otherwise H-terminated Si(001)-(2×1) with rebonded SB steps, reaction GeH3C4H9(g) → GeH2C4H9* + H* (dissociative adsorption) at two neighbouring rebonded atoms at a step's foot (bare Si and bare Si), 4.73 nm² supercell / rev-vdW-DF2//r2SCAN+rVV10 (remark: not checked against measurements) / adsorption energy before reaction (negative if bound): -0.82 eV / reaction energy (from the separated reactants to the product): -2.82 eV
α-cristobalite SiO2(101) with 4.9 single silanols per nm², reaction O-Sn(NMe2)3* + NH3 → O-Sn(NH2)(NMe2)2* + HNMe2 (co-reactant's ligand exchange; following O-H* + Sn(NMe2)4 → O-Sn(NMe2)3* + HNMe2; the grafted Sn is bonded to one O of the surface), 1.63 nm² cell / rev-vdW-DF2//r2SCAN+rVV10 (remark: not checked against measurements) / adsorption energy before reaction (negative if bound): -0.71 eV / reaction energy (from the separated reactants to the separated products): 0.07 eV / reaction energy (from the separated reactants to the separated products, at the best site found): -0.04 eV / reaction energy (from the separated reactants to the adsorbed products, before desorption): -0.70 eV / desorption energy of the gaseous product: 0.77 eV